- NaAcMg4Zn12N12 in P1: r2SCANh net magnetic moment μ 0.00 Bohr magnetons per atom
- Y2PdZn16 in R3m: r2SCAN net magnetic moment μ 0.00 Bohr magnetons per atom
- ScZr4Co2Ni3Sn5 in #5: r2SCAN net magnetic moment μ 0.00 Bohr magnetons per atom
- CaMn(PO4)2 in C2/m: r2SCAN+U net magnetic moment μ 0.00 Bohr magnetons per atom
- Ni37Os2O40 in #2: r2SCAN+U net magnetic moment μ 0.05 Bohr magnetons per atom
- PZT 50/50 (Pb2ZrTiO6) in #99: HSE06 net magnetic moment μ 0.00 Bohr magnetons per atom
- bismuth antimonate (BiSbO4) in #13: r2SCAN net magnetic moment μ 0.00 Bohr magnetons per atom
- Pt3AsTe5 in #157: r2SCAN net magnetic moment μ 0.00 Bohr magnetons per atom
- GaAlAs2 in #186: HSE06 net magnetic moment μ 0.00 Bohr magnetons per atom
- CuSc3SiS7 in #173: r2SCAN net magnetic moment μ 0.00 Bohr magnetons per atom
- TaPd2 in #139: r2SCAN net magnetic moment μ 0.00 Bohr magnetons per atom
- aluminum monotelluride (AlTe) in #194: r2SCAN net magnetic moment μ 0.00 Bohr magnetons per atom
- Ca2Mg2ThGe3O12 in #73: r2SCAN net magnetic moment μ 0.00 Bohr magnetons per atom
- Ba13In14OSe12 in #8: r2SCAN+rVV10 net magnetic moment μ 0.00 Bohr magnetons per atom
- Mg2IrO4 in #74: r2SCAN net magnetic moment μ 0.00 Bohr magnetons per atom
- CaZr20Nb6N27 in #225: PBEsol net magnetic moment μ 0.00 Bohr magnetons per atom
- Cu5In2Al3O10 in #63: HSE06 net magnetic moment μ 0.00 Bohr magnetons per atom
- La2Ni2Ir in #64: r2SCAN net magnetic moment μ 0.00 Bohr magnetons per atom
- tin(IV) sulfate (Sn(SO4)2) in #205: HSE06 net magnetic moment μ 0.00 Bohr magnetons per atom
- Fe12GeSi8Te3 in P4mm: r2SCAN net magnetic moment μ 0.00 Bohr magnetons per atom
- Nb3Ir2B4 in #71: r2SCAN net magnetic moment μ 0.00 Bohr magnetons per atom
- SrThNi4Ge2As2 in #123: r2SCAN net magnetic moment μ 0.00 Bohr magnetons per atom
- Y2Al2C3 in #166: r2SCAN (remark: the magnetic order is undecided) net magnetic moment μ 0.03 Bohr magnetons per atom
- Zr16Au17In15 in #42: r2SCAN net magnetic moment μ 0.00 Bohr magnetons per atom
- LiScSe2 in R-3m: r2SCAN+rVV10 net magnetic moment μ 0.00 Bohr magnetons per atom
- LaYbNiN in #63: r2SCAN (remark: the magnetic order is undecided) net magnetic moment μ 0.00 Bohr magnetons per atom
- Li2Ag9Te2 in P-4m2: r2SCAN net magnetic moment μ 0.00 Bohr magnetons per atom
- BaGa2Te4 in #70: r2SCAN+rVV10 net magnetic moment μ 0.00 Bohr magnetons per atom
- PbHg10Ge4Te20 in #82: r2SCAN net magnetic moment μ 0.00 Bohr magnetons per atom
- HfZrI8 in #5: r2SCAN net magnetic moment μ 0.00 Bohr magnetons per atom
- BaSrIrTaO6 in #216: r2SCAN net magnetic moment μ 0.00 Bohr magnetons per atom
- Li2Ca4SiTe3 in #59: r2SCAN net magnetic moment μ 0.00 Bohr magnetons per atom